Computed values

When orthorhombic Sr4Ba3O7 (Immm) is calculated with r2SCAN meta-GGA, the magnetic moment is 0.00 μB per atom.
When monoclinic FeC2O4·2H2O (C2/c) is calculated with r2SCAN+rVV10, the magnetic moment is 0.00 μB per atom.
When MoFeP (Pnma) is calculated with BEEF-vdW (remark: the magnetic order is undecided), the magnetic moment is 0.00 μB per atom.
We ran r2SCAN meta-GGA on BaSr2AlO4F (I4/mcm) and found that its magnetic moment is 0.00 μB per atom.